First-principles data

We ran r²SCAN on Ba$_3$Pd$_2$Zn$_4$ (No. 12) and found that its partial DOS of Ba 5d states at E$_F$ per eV and Ba atom is 0.88, its partial DOS of Pd 4d states at E$_F$ per eV and Pd atom is 0.12 and its partial DOS of Zn 3d states at E$_F$ per eV and Zn atom is 0.006.
We ran r²SCAN on Cm$_2$Tl$_3$Pb$_3$ (No. 47) and found that its curium 6d projected DOS at the Fermi energy per eV per curium atom is 0.50, its curium 5f projected DOS at the Fermi energy per eV per curium atom is 0.18, its partial DOS of Tl 6s states at E$_F$ per eV and Tl atom is 0.12, its partial DOS of Tl 6p states at E$_F$ per eV and Tl atom is 0.32, its partial DOS of Pb 6s states at E$_F$ per eV and Pb atom is 0.057 and its partial DOS of Pb 6p states at E$_F$ per eV and Pb atom is 0.40.
When ordered Ti$_2$Ga$_{0.5}$Al$_{0.5}$ (No. 123) is calculated with r²SCAN, the partial DOS of Ti 3d states at E$_F$ per eV and Ti atom is 0.71, the partial DOS of Ga 4s states at E$_F$ per eV and Ga atom is 0.009, the partial DOS of Ga 4p states at E$_F$ per eV and Ga atom is 0.21 and the partial DOS of Al 3p states at E$_F$ per eV and Al atom is 0.17.
We ran r²SCAN on TiNbRh$_2$ (No. 123) and found that its partial DOS of Ti 3d states at E$_F$ per eV and Ti atom is 0.34, its partial DOS of Nb 4d states at E$_F$ per eV and Nb atom is 0.54 and its partial DOS of Rh 4d states at E$_F$ per eV and Rh atom is 0.27.
We ran r²SCAN on CaFe$_4$B$_4$ (No. 86) and found that its partial DOS of Ca 3d states at E$_F$ per eV and Ca atom is 0.063, its partial DOS of Fe 3d states at E$_F$ per eV and Fe atom is 0.26 and its partial DOS of B 2p states at E$_F$ per eV and B atom is 0.046.
When PtIn$_2$ (No. 12) is calculated with r²SCAN, the partial DOS of Pt 5d states at E$_F$ per eV and Pt atom is 0.18, the partial DOS of In 5s states at E$_F$ per eV and In atom is 0.077 and the partial DOS of In 5p states at E$_F$ per eV and In atom is 0.28.
We ran r²SCAN on Nb$_5$VRu$_2$ (No. 139) and found that its partial DOS of Nb 4d states at E$_F$ per eV and Nb atom is 0.39, its partial DOS of V 3d states at E$_F$ per eV and V atom is 0.98 and its partial DOS of Ru 4d states at E$_F$ per eV and Ru atom is 0.33.
We ran r²SCAN on CrRu3Ga2 (P4/mmm) and found that its partial DOS of Cr 3d states at E$_F$ per eV and Cr atom is 0.92, its partial DOS of Ru 4d states at E$_F$ per eV and Ru atom is 0.76, its partial DOS of Ga 4s states at E$_F$ per eV and Ga atom is 0.021 and its partial DOS of Ga 4p states at E$_F$ per eV and Ga atom is 0.10.
When LiV3I8 (R-3m) is calculated with r2SCAN+U+rVV10, the partial DOS of V 3d states at E$_F$ per eV and V atom is 1.33 and the partial DOS of I 5p states at E$_F$ per eV and I atom is 0.22.
We ran r²SCAN on YFe$_2$Co$_9$ (No. 127) and found that its partial DOS of Y 4d states at E$_F$ per eV and Y atom is 0.46, its partial DOS of Fe 3d states at E$_F$ per eV and Fe atom is 0.67 and its partial DOS of Co 3d states at E$_F$ per eV and Co atom is 0.88.
We ran r²SCAN on Y$_2$Co$_3$ (No. 64) and found that its partial DOS of Y 4d states at E$_F$ per eV and Y atom is 0.55 and its partial DOS of Co 3d states at E$_F$ per eV and Co atom is 0.59.
We ran r²SCAN on Ti3InO (Imma) and found that its partial DOS of Ti 3d states at E$_F$ per eV and Ti atom is 0.55, its partial DOS of In 5s states at E$_F$ per eV and In atom is 0.018, its partial DOS of In 5p states at E$_F$ per eV and In atom is 0.14 and its partial DOS of O 2p states at E$_F$ per eV and O atom is 0.042.